## Ag₃PSe₄ (space group Pmn2₁, orthorhombic), Mo-for-Ag substitution (site 2 of 2), 1 in 12
hybrid DFT (HSE06) results
calculated largest E_g near the Fermi energy: 0.394 eV
calculated energy gap between occupied and unoccupied states: 0.000 eV

## V₃WAl₂C₂ (space group P3m1, trigonal), Mn-for-vanadium substitution (site 3 of 3), 1 in 12
DFT-PBEsol results
N(E) within ~0.4 eV of E_F: 0.599 states/eV per atom
spin polarization near E_F: 0.58 %
largest local magnetic moment (spin contribution): 0.635 Bohr magnetons

## TiNb₂Si₆ (space group C222, orthorhombic), (001) surface plane, 13.1 Å film
DFT (r2SCAN) results
N(E) within ~0.2 eV of E_F: 0.567 states/eV per atom

## GaPbIO₆ (space group P312, trigonal), (112̄0) surface plane, 10.3 Å film
hybrid DFT (HSE06) results
calculated smallest direct gap: 3.671 eV

## Li₄SeO₅ (space group C2/c, monoclinic), (001) surface plane, 11.6 Å film
HSE12s results
calculated smallest direct gap: 5.462 eV

## Ti₂C (dititanium carbide) (space group Fd3̄m, cubic), Y-for-Ti substitution, 12.5% Y
DFT (r2SCAN) results
N(E) within ~0.4 eV of E_F: 0.572 states/eV per atom

## Ca3AuSn3Ge2 (space group P31m)
DFT-PBEsol results
N(E) within ~0.4 eV of E_F: 0.402 states/eV per atom

## HfVS2Se2, sheet
DFT (r2SCAN) results
N(E) within ~0.4 eV of E_F: 0.361 states/eV per atom
spin polarization near E_F: 75.43 %
largest local magnetic moment (spin contribution): 1.348 Bohr magnetons

## CaSn2 (space group R-3m), Cd substituting for Sn (6-fold site), 1 in 16
SevenNet-l3i5 (machine-learned potential) results
ΔE_sub: 0.20 eV

## CaY₂Zn₂ (space group P4/mbm, tetragonal)
DFT-PBEsol results
N(E) within ~0.2 eV of E_F: 1.221 states/eV per atom
VRH shear modulus G: 18.04 GPa
Young's modulus (Voigt–Reuss–Hill average): 48.05 GPa
elastic stiffness coefficient c11: 70.37 GPa
elastic stiffness coefficient c12: 42.58 GPa
elastic stiffness coefficient c13: 36.66 GPa

## CaCuBi (space group Pnma, orthorhombic), (010) surface plane, 4.6 Å film
DFT-PBEsol results
specific surface energy: 0.77 J/m^2

## Sr₅AgO₆ (space group C2/m, monoclinic), (010) surface plane, 5.3 Å film
DFT (r2SCAN) results
N(E) within ~0.2 eV of E_F: 0.311 states/eV per atom